DFT results

compound, space group, system, method, result
Al2Ti2GeO9, C2/c, temperature: 300, HSE06 hybrid DFT, lattice thermal conductivity along c at 300 K by the Boltzmann equation in HSE06 6.71 W/(m K)
B2OS2, Cmc21, -, "r2SCAN, from the elastic constants", longitudinal sound speed of a polycrystal 8.20 km/s; shear sound speed of a polycrystal 5.35 km/s; Debye temperature from the elastic constants 738 K
Sc2TiN2, P-3m1, -, r2SCAN+D4, formation energy -1.7 eV/atom
Zr5Si4O2S4, I4mm, -, r2SCAN meta-GGA, bulk modulus 143 GPa